Calculated properties

compound; symmetry; case; theory; remark; result; measured
(10-10)-oriented IrCo surface; #194; film thickness 9.2 Å; PBE; not the ground state; work function φ 5.05 eV; -
(11-20)-oriented Pb2CGe surface; #160; film thickness 6.2 Å; PBE; doubtful: the cells may differ in a second way, such as a distortion that only some of them made, so their differences needn't come from the stated change; theoretical band gap 0.00 eV; -
(010)-oriented In2AuSb3 surface; #44; film thickness 14.0 Å; r2SCAN+rVV10; -; work function φ 4.82 eV; -
GeSiO4; C2221; -; r²SCAN; -; ΔE_f -2.37 eV/atom; -
anti-PbCl2-type Cs2Se; -; -; HSE06; -; "theoretical max. energy gap near E_F 2.951 eV; theoretical occupied-unoccupied gap 2.951 eV"; -
NaYAgIn; -; thin (110)-oriented layer, with a thickness of about 8 Å; PBE; -; density of states within about 0.2 eV of the Fermi energy 0.749 states/eV per atom; -
(010)-oriented Ta2AsP surface; #44; film thickness 10.2 Å; RPBE; doubtful: it includes the strain energy of another functional's geometry; γ_surf 2.31 J m-2; -
(100)-oriented SnGeO4 surface; #119; film thickness 7.8 Å; AM05; -; EA 5.01 eV; -
(010)-oriented CoAgCu3 surface; #44; film thickness 3.6 Å; revPBE; -; net magnetization 0.37 μB per atom; -
TeSO6; #148; neutral tellurium-site vacancy, 32-atom supercell; PBEsol; -; "total spin moment m_s of the cell 6.001 μB; max. atomic spin moment m_s 0.529 μB"; -
HfZrC2; #166; -; PBE; -; "cell length a 3.309 Å; length of lattice vector c 16.20 Å; crystal density 9.525 g cm⁻³; mean NN distance 2.334 Å; minimum interatomic distance 2.328 Å"; -
(110)-oriented L10 IrV surface; -; film thickness 11.5 Å; PBE; -; density of states within about 0.2 eV of the Fermi energy 1.084 states/eV per atom; -
(100)-oriented BaCO3 surface; #12; film thickness 6.7 Å; PBEsol; -; "mean NN distance 1.553 Å; film thickness t from the outermost nuclear positions 5.386 Å; minimum interatomic distance 1.258 Å"; -
AuAg6; #148; -; PBEsol; -; volume 16.7 Å³/atom; -
anti-Ruddlesden-Popper Ca4Sb2O; I4/mmm; neutral Ca vacancy (10-fold site), 35-atom cell, from the pure elements; SevenNet-0 (machine-learned potential); -; defect formation energy 2.28 eV; -
(100)-oriented LaTeF surface; #129; film thickness 4.3 Å; SevenNet-0+D3(BJ) (machine-learned potential); -; γ_surf 0.59 J m-2; -
NbTi3O8; #25; titanium-site bismuth (site 1 of 3), 1/6 substitution; rev-vdW-DF2; doubtful: it includes the strain energy of another functional's geometry; substitution energy 4.85 eV; -
(001)-oriented scheelite-type ZrGeO4 surface; -; film thickness 10.7 Å; PBE0@PBE; -; ionization energy 9.21 eV; -
(100)-oriented RuCo6 surface; #12; film thickness 7.8 Å; SevenNet-0 (machine-learned potential); -; γ_surf 2.50 J m-2; -
CdInGaO4; #74; oxygen-site fluorine (next to 1 Cd, 1 Ga and 2 In), 1/16 substitution; PBE; -; "theoretical max. energy gap near E_F 0.824 eV; theoretical occupied-unoccupied gap 0.000 eV"; -
(10-10)-oriented wurtzite ZnSe surface; #186; film thickness 14.0 Å; PBE; -; ionization energy 5.68 eV; ZnSe (F-43m): ionisation energy = 6.76 eV
Ru; -; thin (10-10)-oriented layer, ~12 Å thick, outermost Ru replaced by Ni; PBEsol; -; work function φ 5.15 eV; -
Cs2Pb2Cl3IBr2; #25; -; PBEsol; -; harmonic average of the effective mass of holes over crystal directions 0.199 m_e; -
(100)-oriented orthorhombic Cu2GeSe3 surface; -; film thickness 4.0 Å; SevenNet-l3i5 (machine-learned potential); -; γ_surf 0.23 J m-2; -